First-principles data

[DFT-PBEsol] B2CNi2Y (I4/mmm, tetragonal): modulus of elasticity in shear = 80 GPa, Young modulus = 211 GPa
[DFT-r2SCAN] Al5CdO8 (F-43m, cubic): modulus of elasticity in shear = 57 GPa, Young modulus = 154 GPa
[DFT-r2SCAN] AgGaSiO4 (R3c): modulus of elasticity in shear = 21 GPa, Young modulus = 56 GPa
[DFT-r2SCAN] MoN2Ti (R-3m, rhombohedral): modulus of elasticity in shear = 154 GPa, Young modulus = 399 GPa